Computed values

r2SCAN+rVV10 run on K2SmPuTe4 (space group P2/m) finished: magnitude of the Pu spin magnetic moment with spin-orbit coupling, excluding 4f moments = 4.80 μ_B
DFT (r2SCAN) run on Ba2SmOsO6 (space group Fm-3m) finished: magnitude of the Os spin magnetic moment with spin-orbit coupling, excluding 4f moments = 1.31 μ_B
r2SCAN+rVV10 run on monoclinic Rb2Pr2USe6 (space group C2/m, No. 12) finished: magnitude of the U spin magnetic moment with spin-orbit coupling, excluding 4f moments = 1.89 μ_B
r2SCAN+U run on tetragonal Ba2SmUO6 (space group I4/m, No. 87) finished: magnitude of the U spin magnetic moment with spin-orbit coupling, excluding 4f moments = 0.89 μ_B
DFT (r2SCAN) run on Na4NdPu3S8 (space group R-3m) finished: magnitude of the Pu spin magnetic moment with spin-orbit coupling, excluding 4f moments = 4.57 μ_B, net spin magnetic moment with spin-orbit coupling, excluding 4f moments = 14.54 μB per formula unit
r2SCAN+rVV10 run on monoclinic Cs2Sm2USe6 (space group C2/m, No. 12) finished: magnitude of the U spin magnetic moment with spin-orbit coupling, excluding 4f moments = 1.88 μ_B
DFT (r2SCAN) run on monoclinic LiSm2OsO6 (space group P21/c, No. 14) finished: magnitude of the Os spin magnetic moment with spin-orbit coupling, excluding 4f moments = 1.31 μ_B
DFT (r2SCAN) run on triclinic Pr2Mn3Sb4S12 (space group P-1, No. 2) finished: magnitude of the Mn spin magnetic moment with spin-orbit coupling, excluding 4f moments = 4.25 μ_B, net spin magnetic moment with spin-orbit coupling, excluding 4f moments = 0.07 μB per formula unit